According to transition-state theory on r²SCAN+rVV10, the reaction O-H* + HfCl4 → O-HfCl3* + HCl at a full inhibitor layer of bis(dimethylamino)dimethylsilane (bound by SiMe2(NMe2)2 + H* → SiC4H12N* + C2H7N; 0.7 per nm²) on SiOCH, modeled as methylated amorphous SiO2 with 2.8 Si-CH3 and 1.4 OH per nm² (cell footprint 1.45 nm², gas pressure set to 10 Pa) (remark: not checked against measurements; one patch of a glass that a learned potential made; the slab may have a lower form; with estimated vibrations) has a log10 k_des (k_des in s⁻¹) for the gaseous product at 250 °C of 11.4 and a log10 γ (γ = reaction probability per collision) at 250 °C of -5.7.
According to transition-state theory on r²SCAN+rVV10, the reaction Mo(CO)6 → Mo(CO)5* + CO at a full inhibitor layer of butylamine (bound by BuNH2 → C4H11N*; 1.7 per nm²) on amorphous Si3N4 with 4.3 NH2 and 4.3 NH per 100 Å² of surface (cell footprint 1.16 nm², gas pressure set to 10 Pa) (remark: not checked against measurements; its edge-sharing tetrahedra may be unusually reactive; one patch of a glass that a learned potential made; the reference layer relaxed to a lower form; the slab has a lower form; with estimated vibrations) has a log10 k_des (k_des in s⁻¹) for the gaseous product at 250 °C of 12.9 and a log10 γ (γ = reaction probability per collision) at 250 °C of -9.4.